Simulation summary

## BiIrS (P213)
HSE06+SOC results
undoped Seebeck coefficient at 600 K in the density-of-states scattering model: 506 μV/K
undoped Seebeck coefficient at 900 K in the density-of-states scattering model: 415 μV/K